First-principles data

Compound, System, Method, Remark, Result
•Si≡Si3 defect near the HfSiO4/Si(001) interface, "0.5 Å into the Si from interface 2, the lower (001) face of Si against HfSiO4, total charge 0, reaction: Si-H → H in one of that atom's back bonds", r2SCAN + transition-state theory with a kT/h prefactor, one path at one site in one model; the same calculation in HSE06 missed its lab check, log10 of the zero-point-corrected forward rate per second (at 125 °C) -6.4; log10 of the zero-point-corrected forward rate per second (at 400 °C) 1.7
a bilayer of ZrSSe (S-Zr-Se from the bottom) on SnS2 in AbC BcA stacking, "sites lettered from the bottom, anions in capitals, strained to a common lattice", optB86b-vdW, not checked against measurements, valence band maximum relative to the vacuum above -5.916 eV; conduction band minimum relative to the vacuum above -5.507 eV
aqueous [Cu(C10H13N2O8)]⁻, "octahedral, doublet, ligand bound by 2 amine N and 4 carboxyl O, protonated at carboxyl O; ligand, in any protonation state: ethylenediaminetetraacetate", ωB97M-V/SMD//B3LYP-D4 with 12 explicit outer waters, -, total intrinsic atomic orbital charge on the outer waters -0.39 e
amorphous SiO2 (1.4 free OH nm⁻²), "one impact of a neutral 25 eV Kr atom, incident along the normal, aimed at a point 0.1 Å from the highest Si atom, on a line that passes 1.28 Å from O at the top and 1.96 Å from H 0.1 Å above the top, slab at 0 K, at the moment of the greatest force on the projectile", r2SCAN molecular dynamics, "the total energy wasn't well conserved; one trajectory, not a mean; a learned potential made the glass", kinetic energy of the projectile 6.76 eV